DFT results

At the r2SCANh level, Mg2SiO4 (P-3m1) shows a calculated minimum direct band gap of 6.513 eV. Experimentally, Mg2SiO4 (forsterite, Pnma) has a band gap of 8.4 eV (single crystal).
At the DFT-HSE06 level, ordered SrTe0.25Se0.75 (R-3m) shows a calculated minimum direct band gap of 3.167 eV.
At the SCAN level, CaTiO3 (Imma) shows a calculated minimum direct band gap of 2.750 eV. As measured, CaTiO3 (orthorhombic perovskite, Pnma) has a smallest direct gap of 3.5 eV (Gamma-Gamma, approximate).
According to rSCAN, TlIO3 (R3m) has a calculated minimum direct band gap of 3.039 eV.
At the HLE17 level, AsCl2Br (P1) shows a calculated minimum direct band gap of 3.726 eV.
According to DFT-r2SCAN, BaCu2O2 (I4_1/amd) (+6.75% shear strain between [001] and [100]) has a calculated minimum direct band gap of 1.526 eV.
According to TPSSh, Ga2BP3 (P3m1) (-2.25% biaxial strain in the (0001) plane, other dimensions held) has a calculated minimum direct band gap of 1.789 eV.
At the DFT (LDA) level, RbKZn2As2 (P-3m1) (on the lattice of RbKZn2P2) shows a calculated minimum direct band gap of 0.613 eV.
According to HSE06+D3(BJ), YGaSe3 (R3m) (on the lattice of YInSe3) has a calculated minimum direct band gap of 0.822 eV.
At the GW (G0W0@r2SCAN) level, SnGeSi4 (P3m1) (at 2 GPa) shows a calculated minimum direct band gap of 1.071 eV.
According to DFT (LDA), 3C-SiC (F-43m) (+1.5% biaxial strain in the (111) plane) has a calculated minimum direct band gap of 4.445 eV. Measurements on unstrained SiC (cubic, F-43m) find a smallest direct gap of 6.0 eV (300 K).
According to evGW@r2SCAN, Sr6S5Te (C2/m) has a calculated minimum direct band gap of 4.438 eV.